First-principles data

fcc Rh by r2SCAN meta-GGA -> crystal density 12.46 g/cc, mean nearest-neighbour (NN) spacing 2.687 Å, unit-cell edge length a 3.800 Å, ⟨d⟩ from the Rh site to its 12 NNs 2.687 Å; vs lab value: density = 12.41 g/cm³ (ccp, 293 K), a = 3.804 Å (cF4)
tetragonal Ni2CN (P4/mmm, #123) by DFT (PBE) -> crystal density 7.033 g/cc, mean nearest-neighbour (NN) spacing 2.023 Å, unit-cell edge length a 2.861 Å, lattice parameter c 4.136 Å, ⟨d⟩ from the Ni site to its 6 NNs 2.038 Å
monoclinic Pd2CuSn (P21/m, #11) by DFT (PBEsol) -> crystal density 10.82 g/cc, mean nearest-neighbour (NN) spacing 2.656 Å, unit-cell edge length a 4.943 Å, lattice parameter b 4.474 Å, lattice parameter c 5.489 Å, angle between the a and c axes of the conventional cell 92.72 degrees; vs lab value: Pd2CuSn (cabriite, Pmmm): density = 11.1 g/cm³ (directly measured, natural mineral)
TaNbC2 (P-6m2) by DFT (PBEsol) -> crystal density 9.572 g/cc, mean nearest-neighbour (NN) spacing 2.133 Å, unit-cell edge length a 3.694 Å, lattice parameter c 4.373 Å, ⟨d⟩ from the C site to its 4 NNs 2.146 Å
tetragonal CdSnBr4 (P4/nmm, #129) by rVV10 -> crystal density 4.570 g/cc, mean nearest-neighbour (NN) spacing 2.852 Å, unit-cell edge length a 5.641 Å, lattice parameter c 12.58 Å, ⟨d⟩ from the Cd site to its 13 NNs 3.685 Å
Mg14CuCoO16 (P4/mmm) by DFT (PBEsol) -> crystal density 4.012 g/cc, mean nearest-neighbour (NN) spacing 2.083 Å, unit-cell edge length a 8.437 Å, lattice parameter c 4.179 Å, ⟨d⟩ from the Co site to its 6 NNs 2.096 Å
tetragonal NaLaVO4 (I4mm, #107), AFM, alternating (001) planes by DFT (PBE) -> crystal density 5.194 g/cc, mean nearest-neighbour (NN) spacing 2.047 Å
trigonal VW7N8 (P3m1, #156) by DFT (PBEsol) -> crystal density 15.32 g/cc, mean nearest-neighbour (NN) spacing 2.133 Å, unit-cell edge length a 5.652 Å, lattice parameter c 5.682 Å, ⟨d⟩ from the W site to its 6 NNs 2.169 Å